Computed values

HSE06 hybrid DFT gives wurtzite MgSe (P63mc) (remark: doubtful: it includes the strain energy of another functional's geometry) an energy per atom referenced to the NiAs-type structure of -25.00 meV atom⁻¹.